Formula  System  Method  Remark  Bader charge of the hydrogen atom [e]
an O vacancy holding one H in amorphous InGaZnO4 of low density (5.53 g/cm³)  charge 0, with H bonded to In at 1.97 Å, In at 1.98 Å, In at 2.39 Å, and 2.43 Å from the nearest O  r2SCAN  a learned potential made the glass  -0.50